DFT results

Task: estimate the HSE06 at r2SCAN's lattice result for the B_{Si}–Mg_{Si} complex in 4H-SiC (4H polytype, charge 0, C1 symmetry) (remark: the ground state's spin is unsure).
Answer: defect bond length d_B-C (shortest) 1.672 Å